Calculated properties

| Crystal | Space group | Case | Functional | Remark | Result |
|---|---|---|---|---|---|
| lanthanum and chlorine co-doped monoclinic ZrO$_{2}$ (P21/c) with cation-site and anion-site dopant fractions of 6.25% and 3.12% respectively | - | fully relaxed Zr$_{30}$La$_{2}$O$_{62}$Cl$_{2}$ supercell, one special quasi-random structure | r2SCAN+rVV10 | - | mean Bader charge of La 2.15 e; mean Bader charge of Zr 2.67 e; mean Bader charge of O -1.34 e; mean Bader charge of Cl -0.71 e |
| crystalline YF$_{3}$ | Pnma | etch reaction YF3(s) + 2 HBr(g) → YFBr2(g) + 2 HF(g) | ωB97M-V//r2SCAN+rVV10 | only r2SCAN+rVV10 has a lab check's verdict | overall reaction energy per atom removed 4.76 eV |
| amorphous InZnO_x (In/Zn = 1/3) | - | Zn atom (bonded to 4 O; 2.58 Å from the defect) at interstitial H (charge -1; as H on metal; nearest metals In at 1.8 Å, Zn at 2.5 Å, Zn at 2.6 Å, Zn at 2.7 Å and Zn at 3.2 Å) | HSE06 on r2SCAN geometries | such values missed their lab check; a learned potential made the glass; usually not the lowest form at this charge; the sign means little, as η is near 1 | quadrupole coupling C_Q of ⁶⁷Zn -14.8 MHz |
| zirconium silicate (ZrSiO$_{4}$) | No. 141 | Cu$_\text{Si}$ center | hybrid DFT (HSE06) | this method missed its lab check | highest stable charge 1 e; lowest stable charge -3 e |